Computed values

| Crystal | Symmetry | Case | Method | Remark | Result |
|---|---|---|---|---|---|
| VTa3C2N2 | P3m1 | - | PBEsol | - | electronic DOS in a window of about ±0.2 eV centered on the Fermi energy 0.578 states/eV per atom |
| W3S5Se | - | free-standing 2D crystal | PBE | doubtful | direction-averaged hole mass mh (harmonic mean) 0.409 m0 |